| compound | case | theory | d(B–O) at the defect [angstrom] |
|---|---|---|---|
| B1 MgO | B-Sc pair (BMg–ScMg), Cs-symmetric defect, net charge -1 | RPBE at r²SCAN's lattice | 1.400 |